DFT results

LAK predicts that an ultrathin sheet of ordered W₀.₅Mo₀.₅O₃ (Pmc2₁, orthorhombic) (2L) (remark: doubtful) has an electron affinity (EA) of 8.1 eV.
RPBE gives a (001) slab of scheelite-type PWO (I4₁/a, tetragonal) (film 11.6 angstroms in thickness) an electron affinity (EA) of 4.0 eV.
PBE gives a (112̄0) slab of ordered GaP₀.₄As₀.₆ (R3m, rhombohedral) (film 5.9 angstroms in thickness) an electron affinity (EA) of 4.8 eV.
WC gives a (101̄0) slab of SnMg₂S₃ (P3̄m1, trigonal) (film 13.1 angstroms in thickness) an electron affinity (EA) of 3.0 eV.
r2SCAN predicts that the (100) surface of BTaO4 (I41/amd) (9.3 Å film) has an electron affinity (EA) of 4.1 eV.
LDA predicts that a sheet of SnGeSe2 (Pmc21) (3 layers) (remark: doubtful) has an electron affinity (EA) of 4.6 eV.
r2SCAN+rVV10 predicts that an ultrathin sheet of CdI2-type germanium diiodide (P3̄m1, trigonal) (1L) has an electron affinity (EA) of 3.6 eV.
LAK gives the (010) surface of Bi3SbSeTe5 (Cm) (8.6 Å film) an electron affinity (EA) of 4.2 eV.
PBE gives a (010) slab of Al₂Ga₂N₃As (Cm, monoclinic) (film 8.4 angstroms in thickness) an electron affinity (EA) of 3.9 eV.
LAK predicts that the (010) surface of Ga2AlAs2Sb (Imm2) (8.3 Å film) has an electron affinity (EA) of 3.9 eV.
revPBE gives a (112̄0) slab of CuPt-ordered GaAs₀.₅Sb₀.₅ (film 10.4 angstroms in thickness) an electron affinity (EA) of 3.9 eV.
PBE0@PBE predicts that a (112̄0) slab of ordered Mg₀.₅Zn₀.₅Se (P3m1, trigonal) (film 6.1 angstroms in thickness) has an electron affinity (EA) of 2.8 eV.
PBE predicts that a (101̄0) thin film of aluminum arsenide (approximately 14 Å thick, with N on the outermost As sites) has an electron affinity (EA) of 3.7 eV.
PBEsol predicts that an ultrathin sheet of MoSSe (P3̄m1, trigonal) (2L) has an electron affinity (EA) of 4.6 eV.
PBE+D3(BJ) gives the (100) surface of GeSiO4 (Pmn21) (5.5 Å film) an electron affinity (EA) of 4.9 eV.
HSE06@PBE gives an ultrathin sheet of Bi₃SbS₃Te₃ (Pm, monoclinic) (2L) (remark: doubtful) an electron affinity (EA) of 4.8 eV.
r2SCAN+rVV10 predicts that an ultrathin sheet of ordered SnS₁.₅Se₀.₅ (Cm, monoclinic) (2L) (remark: doubtful) has an electron affinity (EA) of 5.4 eV.
r2SCAN+D3(BJ) gives a sheet of Bi2Te2Se (R-3m) (2 layers) an electron affinity (EA) of 4.5 eV.
PBEsol gives a (112̄0) slab of LaGdO₃ (P3m1, trigonal) (film 7.6 angstroms in thickness) an electron affinity (EA) of 1.4 eV.
PBE gives an ultrathin sheet of PtSnSe₄ an electron affinity (EA) of 4.6 eV.
PBE gives a (112̄0) slab of Al₂Ga₂Sb₃As (R3m, rhombohedral) (film 10.8 angstroms in thickness) an electron affinity (EA) of 4.1 eV.
LDA gives a (100) slab of cristobalite silica (P4₁2₁2, tetragonal) (film 7.6 angstroms in thickness) an electron affinity (EA) of 2.1 eV. Experimentally, SiO2 (amorphous) has an electron affinity of 0.9 eV (298 K).
r2SCAN+rVV10 predicts that a sheet of ZrSnS4 (P2/m) (2 layers) has an electron affinity (EA) of 6.4 eV.
PBE+D4 gives the (10-10) surface of wurtzite AlN (P63mc) (10.8 Å film) an electron affinity (EA) of 2.9 eV. Experiment gives AlN (P63mc) an electron affinity of 1.9 eV.